With RPBE//rev-vdW-DF2, we obtain for the reaction Ru(EtCp)2* + O* → Ru(cyclo[C(CH2CH3)CCHCHCH])(EtCp)* + OH* on Ru(10-15) (remark: this method puts whole depositions too far uphill) a reaction energy E_rxn, non-interacting separate adsorbates of -2.03 eV.
Calculations on Al(CH3)Cl* → AlCl* + CH3* on Mo(110) with r²SCAN+rVV10//rev-vdW-DF2 (remark: this method puts whole depositions too far uphill; a pose with a barely broken bond is lower) yield a reaction energy E_rxn, non-interacting separate adsorbates of -0.75 eV.
With rev-vdW-DF2, we obtain for CNC(CH3)NC* → CH3CNC* + CN* on Rh(111) (remark: not checked against measurements) a reaction energy E_rxn, non-interacting separate adsorbates of 1.34 eV.
With optB88-vdW//r²SCAN+rVV10, we obtain for the reaction O-[C3H9Si]* + MoF6 → O-MoF5* + [C3H9Si]F at a full inhibitor layer of (dimethylamino)trimethylsilane (bound by SiMe3(NMe2) + H* → SiC3H9* + C2H7N; 2.8 per nm²), less one molecule per cell, on amorphous SiO2 with 4.1 OH per nm² (1.45 nm² cell) (remark: not checked against measurements; one patch of a glass that a learned potential made; the slab has a lower form) a ΔEr for forming the adsorbed products from the non-interacting reactants of -0.54 eV.
Calculations on the reaction HfCl4 → HfCl3* + Cl* at a full inhibitor layer of butyl(dimethylamino)dimethylsilane (bound by SiMe2(nBu)(NMe2) → SiC8H20N* + ½ H2; 1.3 per nm²) on clean Cu(111) (in-plane cell area 1.48 nm²) with r²SCAN+rVV10 (remark: not checked against measurements) yield a ΔEr for forming the adsorbed products from the non-interacting reactants of -0.97 eV.
With RPBE//rev-vdW-DF2, we obtain for the reaction CO2* → CO* + O* on Ir(111) precovered with 3.9 C per nm² (1.03 nm² cell) (remark: not checked against measurements; the search may have missed a lower arrangement of the layer) a reaction energy E_rxn, non-interacting separate adsorbates of 0.28 eV.